At the r2SCAN+U level, Hg₂Ni₂SF₆ (Fd3̄m) shows a computed Eg (direct) of 2.20 eV and a computed energy gap including spin-orbit interaction of 2.18 eV.

At the r2SCAN level, CaMgPt₂P₂ (Pmc2₁) shows a CIE 1976 lightness of 72, a redness (a*) of 0.00, a CIE 1976 b* coordinate of 1 and a chroma in the CIE L*a*b* colour space of 1.